DFT results

monoclinic HfO2, point defect Re_Hf, total magnetic moment 3 μB for q = 0 and 2 μB for q = -1 by r2SCAN + one-dimensional multiphonon theory with HSE06 coupling (remark: such values missed their lab check badly, and real capture can be far faster) → σn(T = 300 K) for direct multiphonon capture of an electron at a defect of charge 0 5.4e-15 cm²
monoclinic ZrO2, point defect Re_Zr, total magnetic moment 1 μB for q = -4 and 0 μB for q = -5 by DD-r2SCAN + one-dimensional multiphonon theory with HSE06 coupling (remark: one charge is never the lowest (negative U); the repulsion is overstated; such values missed their lab check badly, and real capture can be far faster) → σn(T = 300 K) for direct multiphonon capture of an electron at a defect of charge -4 4.1e-21 cm²
β-Ga2O3 (C2/m), As on O's site, on the O site with 3 Ga neighbours at a mean 1.91 Å, net spin 1 μB at charge +2 and 0 μB at charge +1, in a metastable form at charge +1 by HISS + one-dimensional multiphonon theory with HSE06 coupling (remark: one charge is never the lowest (negative U); other routes probably dominate; depends on where the coupling is taken; such values missed their lab check badly, and real capture can be far faster) → σn(T = 300 K) for direct multiphonon capture of an electron at a defect of charge +2 4.9e-19 cm²
Si-I, (Zn_Si–B_Si) defect complex, total magnetic moment 0 μB for q = -1 and 1 μB for q = -2 by r2SCAN + one-dimensional multiphonon theory with HSE06 coupling (remark: the pair isn't bound at some charges; the carrier changes its orbital on the way; such values missed their lab check badly, and real capture can be far faster) → σn(T = 300 K) for direct multiphonon capture of an electron at a defect of charge -1 1.3e-16 cm²
α-GaN, point defect Ge_N, net spin moment: 0 μB for charge +5, 1 μB for charge +4, metastable defect configuration for charge +4 by r2SCAN + one-dimensional multiphonon theory with HSE06 coupling (remark: it has rearranged away from the named sites; the same atoms are lower as another defect; one charge is never the lowest (negative U); an unsure charge correction; from an extrapolated curve; other routes probably dominate; such values missed their lab check badly, and real capture can be far faster) → σn(T = 300 K) for direct multiphonon capture of an electron at a defect of charge +5 4.7e-17 cm²
4H-SiC, point defect V_Si, cubic-like Si lattice site (k), N↑ − N↓ = 3 at charge -1 and 2 at charge -2 (moments in μB), local-minimum but not lowest-energy structure at charge -1 by r2SCAN + one-dimensional multiphonon theory with HSE06 coupling (remark: the carrier changes its orbital on the way; from an extrapolated curve; such values missed their lab check badly, and real capture can be far faster) → σn(T = 300 K) for direct multiphonon capture of an electron at a defect of charge -1 3.4e-19 cm²
bixbyite In2O3 (Ia-3), point defect Bi_In, In site, CN = 6 (O), d_avg = 2.19 Å, M = 0 μB (q = +2), 1 μB (q = +1), metastable at q = +2 by HSE06 + one-dimensional multiphonon theory (remark: from an extrapolated curve; near or past the s-wave limit, so it only shows fast capture; such values missed their lab check badly, and real capture can be far faster) → σn(T = 300 K) for direct multiphonon capture of an electron at a defect of charge +2 5.9e-12 cm², σn(T = 150 K) for direct multiphonon capture of an electron at a defect of charge +2 1.3e-11 cm², σn(T = 450 K) for direct multiphonon capture of an electron at a defect of charge +2 3.6e-12 cm², electron capture coefficient Cn at 300 K by direct multiphonon capture, initial charge state +2 0.00015 cm³/s, Ea of the electron capture cross section around 300 K, defect initially in charge state +2 -0.03 eV
β-Si3N4 (P6_3/m), (H_i–C_Si) defect complex, net spin moment: 1 μB for charge 0, 0 μB for charge -1, metastable defect configuration for charge 0 by r2SCAN + one-dimensional multiphonon theory with HSE06 coupling (remark: it has rearranged away from the named sites; one charge is never the lowest (negative U); from an extrapolated curve; other routes probably dominate; near or past the s-wave limit, so it only shows fast capture; such values missed their lab check badly, and real capture can be far faster) → direct non-radiative multiphonon capture cross-section for holes at 300 K, defect initially in charge state -1 5e-14 cm²
InGaZnO4 (P2/m), (V_O–Si_Ga) defect complex, ordered cation arrangement, at the O site with 2 Ga and 2 Zn nearest neighbours, mean distance 1.99 Å, net magnetization 1 μB in charge state +2 and 0 μB in charge state +1, metastable structure in charge state +2 by r2SCAN + one-dimensional multiphonon theory with HSE06 coupling (remark: one charge is never the lowest (negative U); the pair isn't bound at some charges; near or past the s-wave limit, so it only shows fast capture; such values missed their lab check badly, and real capture can be far faster) → σn(T = 300 K) for direct multiphonon capture of an electron at a defect of charge +2 6.9e-12 cm²
α-quartz SiO2 (P3221), interstitial F next to interstitial H, net spin 1 μB at charge +1 and 0 μB at charge 0, in a metastable form at charge +1 by HISS + one-dimensional multiphonon theory with HSE06 coupling (remark: from an extrapolated curve; near or past the s-wave limit, so it only shows fast capture; such values missed their lab check badly, and real capture can be far faster) → direct non-radiative multiphonon capture cross-section for holes at 300 K, defect initially in charge state 0 3e-18 cm²
alpha-Al2O3 (R-3c), point defect P_O, net spin moment: 1 μB for charge +2, 0 μB for charge +1, metastable defect configuration for charge +1 by HISS + one-dimensional multiphonon theory with HSE06 coupling (remark: one charge is never the lowest (negative U); from an extrapolated curve; depends on where the coupling is taken; such values missed their lab check badly, and real capture can be far faster) → direct non-radiative multiphonon capture cross-section for holes at 300 K, defect initially in charge state +1 1.7e-24 cm²
α-Ge, point defect Ir_Ge, total magnetic moment 1 μB for q = 0 and 0 μB for q = -1 by DD-r2SCAN + one-dimensional multiphonon theory with HSE06 coupling (remark: the spin is unsure; the carrier changes its orbital on the way; from an extrapolated curve; such values missed their lab check badly, and real capture can be far faster) → σn(T = 300 K) for direct multiphonon capture of an electron at a defect of charge 0 4.7e-15 cm²
HfZrO4 (Pc), point defect Pt_Hf, total magnetic moment 1 μB for q = +1 and 0 μB for q = 0 by DD-r2SCAN + one-dimensional multiphonon theory with HSE06 coupling (remark: the host also self-traps holes; from an extrapolated curve; such values missed their lab check badly, and real capture can be far faster) → direct non-radiative multiphonon capture cross-section for holes at 300 K, defect initially in charge state 0 3.3e-15 cm²